{"formula": "amorphous SiO2 with 4.1 OH per nm²", "case": "adsorbed product of the step O-H* + (O)2GaEt* → (O)3Ga* + C2H6 (earlier: GaEt3 binds at O-H and loses Et as C2H6, then the grafted group loses Et as C2H6 to another O-H), coverage 0.69 per nm²", "xc": "r²SCAN on r²SCAN+rVV10 geometries", "remark": "one small patch, and a learned potential made the glass; the surface is metastable, as it has a lower form; the product may have lower forms", "adsorbate-induced vacuum level shift relative to the adsorbate-free surface [eV]": -0.20}